{"formula": "InGaZnO4 in a low-density amorphous state at 5.24 g/cm³", "case": "O atom (bonded to 1 In, 1 Ga and 1 Zn; 3.26 Å from the defect) at an O vacancy holding one H (charge +1; as H on metal; the missing O was bonded to 1 Ga and 2 Zn; nearest metals Ga at 1.9 Å, Zn at 2.1 Å, Zn at 2.2 Å, Zn at 3.0 Å and Ga at 3.0 Å)", "xc": "r²SCAN", "remark": "such values missed their lab check; a learned potential made the glass; includes a lasting rearrangement of the glass", "electric quadrupole coupling constant C_Q of the O-17 nucleus [MHz]": 4.18, "EFG asymmetry parameter η": 0.33}